Computed values

We ran ωB97X-D3(BJ) on the reactant-side minimum of the gas-phase abstraction Sc(N(CH$_{3}$)$_{2}$)3 + O = Sc(CH$_{3}$NCH$_{2}$)(N(CH$_{3}$)$_{2}$)2 + OH (triplet) and found that its distance between the C and H atoms whose bond is broken in the reaction is 1.11 Å, its Mayer bond order of the C–H bond broken in the reaction is 0.94, its d(O–H) for the bond formed by the reaction is 2.69 Å and its Mayer bond order of the O–H bond formed in the reaction is 0.00. We ran ωB97X-D3(BJ) on the entrance-channel complex of the gas-phase Nb(CH$_{3}$)$_{3}$Cl$_{2}$ + Cl → Nb(CH$_{2}$)(CH$_{3}$)$_{2}$Cl$_{2}$ + HCl abstraction (doublet) and found that its distance between the C and H atoms whose bond is broken in the reaction is 1.10 Å, its Mayer bond order of the C–H bond broken in the reaction is 0.92, its d(Cl–H) for the bond formed by the reaction is 2.81 Å and its Mayer bond order of the Cl–H bond formed in the reaction is 0.00. We ran ωB97X-D3(BJ) on Sc(N(CH$_{3}$)$_{2}$)3 + H → Sc(CH$_{3}$NCH$_{2}$)(N(CH$_{3}$)$_{2}$)2 + H$_{2}$ in the gas phase and found that its length of the reacting C–H bond in the first reactant is 1.11 Å, its Mayer bond index for the C-H bond that reacts in the first reactant is 0.95, its Hirshfeld partial charge on the Sc atom of the first reactant is 0.68 e and its first-reactant Hirshfeld net charge on the reacting C is -0.07 e. When the reactant complex of the gas-phase abstraction Zn(C2H5)2 + NH2 → Zn(C2H4)(C2H5) + NH3 (doublet) is calculated with ωB97X-D3(BJ), the distance between the C and H atoms whose bond is broken in the reaction is 1.10 Å, the Mayer bond order of the C–H bond broken in the reaction is 0.96, the d(N–H) for the bond formed by the reaction is 2.96 Å and the Mayer bond order of the N–H bond formed in the reaction is 0.00.